DFT results

Zr<sub>3</sub>Mn<sub>2</sub>Fe (No. 123) by r²SCAN + SOC => MAE 0.19 meV per magnetic atom